Compound  Symmetry  System  Theory  Remark  Result
β-Ga2O3  -  point defect Au_Ga, in its lowest form at each charge  r²SCAN  not checked against measurements  (0/+) level relative to the valence band maximum 1.38 eV; pressure coefficient of the (+1/0) transition level relative to the valence band maximum 16 meV/GPa; pressure coefficient of the (+1/0) transition level relative to the conduction band, as depth below the CBM 29 meV/GPa
As1 In1  -  point defect Te_As  r2SCAN+rVV10 with HSE06 band edges + a hydrogenic model with r2SCAN's band mass  spin-orbit coupling matters here, and is left out; this method missed its lab check  (0/+) level relative to the valence band maximum 0.42 eV; (0/+) level's depth below the conduction band minimum 0.00 eV
nitrogen substituting for oxygen in amorphous gallium zinc oxide with Ga:Zn = 5:1  -  at an O site originally bonded to Ga at 1.82 Å, Ga at 1.84 Å, Ga at 1.95 Å  HSE06  a learned potential made the glass; not checked against measurements, and a related check on crystals missed; one site in one model; may include the glass's own relaxation; includes a lasting rearrangement of the glass  (−/+) level relative to the valence band maximum 2.56 eV
4H-SiC  P6_3mc, no. 186  point defect Ni_i, net spin 2 μB at charge +2 and 1 μB at charge +1, in a metastable form at charge +1  HISS  this method missed its lab check  (+/2+) level relative to the valence band maximum 0.68 eV; (+/2+) level's depth below the conduction band minimum 3.00 eV
β-Si3N4  -  (P_Si–H_i) defect complex, in its lowest form at each charge  r²SCAN  the pair may not be bound; not checked against measurements  (0/2+) level relative to the valence band maximum 1.63 eV; pressure coefficient of the (+2/0) transition level relative to the valence band maximum 10 meV/GPa; pressure coefficient of the (+2/0) transition level relative to the conduction band, as depth below the CBM 5 meV/GPa
C-type Y2O3  -  point defect Mo_i  HSE06  a lower state may be missing; less sure for a partly filled d or f shell; the host's gap may be too narrow; this method missed its lab check  (+/2+) level relative to the valence band maximum 3.24 eV; (+/2+) level's depth below the conduction band minimum 2.42 eV; (0/+) level relative to the valence band maximum 4.26 eV; (0/+) level's depth below the conduction band minimum 1.39 eV
B-Ta2O5  C2/c  W on Ta's site  r2SCAN with HSE06 band edges  spin-orbit coupling matters here, and is left out; less sure for a partly filled d or f shell; the host's gap is unsure  (0/+) level relative to the valence band maximum 3.63 eV; (0/+) level's depth below the conduction band minimum 1.11 eV
ordered Hf0.5Zr0.5O2  Pc, no. 7  (F_O–W_Hf) defect complex, an ordered alloy, in its lowest form at each charge  HSE06  not checked against measurements  (−/0) level relative to the valence band maximum 4.76 eV; pressure coefficient of the (0/-1) transition level relative to the valence band maximum 10 meV/GPa; pressure coefficient of the (0/-1) transition level relative to the conduction band, as depth below the CBM 1 meV/GPa
Cu atom adsorbed on the surface of a freestanding 1T-PtSe2 monolayer  -  -  HSE06  such values missed their lab check  (0/+) level relative to the valence band maximum 1.06 eV; (0/+) level's depth below the conduction band minimum 0.92 eV; vacuum-referenced (+1/0) charge transition level -5.07 eV; (−/0) level relative to the valence band maximum 1.64 eV; (−/0) level's depth below the conduction band minimum 0.34 eV; vacuum-referenced (0/-1) charge transition level -4.49 eV
Se atom adsorbed on the surface of a freestanding 1T-ZrSe2 monolayer  -  -  rev-vdW-DF2  such values missed their lab check  (0/2+) level relative to the valence band maximum -0.52 eV; (0/2+) level's depth below the conduction band minimum 0.98 eV; vacuum-referenced (+2/0) charge transition level -6.28 eV; (2−/0) level relative to the valence band maximum 0.71 eV; (2−/0) level's depth below the conduction band minimum -0.25 eV; vacuum-referenced (0/-2) charge transition level -5.05 eV
wurtzite BeO  -  point defect Hf_Be  DD-RSH-CAM  spin-orbit coupling matters here, and is left out; less sure for a partly filled d or f shell; the host's gap may be too wide  (+/2+) level relative to the valence band maximum 7.04 eV; (+/2+) level's depth below the conduction band minimum 4.63 eV; (0/+) level relative to the valence band maximum 8.24 eV; (0/+) level's depth below the conduction band minimum 3.43 eV; (−/0) level relative to the valence band maximum 9.29 eV; (−/0) level's depth below the conduction band minimum 2.38 eV
B on S's site in free-standing monolayer 2H-WS2  -  -  r2SCAN+rVV10+SOC  such values missed their lab check  (0/+) level relative to the valence band maximum -0.33 eV; (0/+) level's depth below the conduction band minimum 2.04 eV; vacuum-referenced (+1/0) charge transition level -6.05 eV; (−/0) level relative to the valence band maximum 0.57 eV; (−/0) level's depth below the conduction band minimum 1.15 eV; vacuum-referenced (0/-1) charge transition level -5.16 eV
Hf-site Mo in free-standing 1T-HfSe2 single layer  -  -  r2SCAN+rVV10  depends on the cell's size; such values missed their lab check  (0/2+) level relative to the valence band maximum -0.46 eV; (0/2+) level's depth below the conduction band minimum 1.41 eV; vacuum-referenced (+2/0) charge transition level -6.36 eV
Nb on Ti's site in free-standing monolayer TiS3  -  -  dielectric-dependent range-separated hybrid r2SCAN  such values missed their lab check  (0/+) level relative to the valence band maximum 0.61 eV; (0/+) level's depth below the conduction band minimum 0.90 eV; vacuum-referenced (+1/0) charge transition level -5.42 eV
monoclinic As2Te3  -  point defect Li_i  DD-RSH-CAM + a hydrogenic model with r2SCAN's band mass  a lower state may be missing; spin-orbit coupling matters here, and is left out; this method missed its lab check  (0/+) level relative to the valence band maximum 0.59 eV; (0/+) level's depth below the conduction band minimum 0.00 eV
ordered InAs0.25P0.75  P-43m, no. 215  point defect Ru_i, an ordered alloy  r2SCAN+rVV10 with HSE06 band edges  a lower state may be missing; less sure for a partly filled d or f shell  (+/2+) level relative to the valence band maximum 0.30 eV; (+/2+) level's depth below the conduction band minimum 0.85 eV; (0/+) level relative to the valence band maximum 0.68 eV; (0/+) level's depth below the conduction band minimum 0.46 eV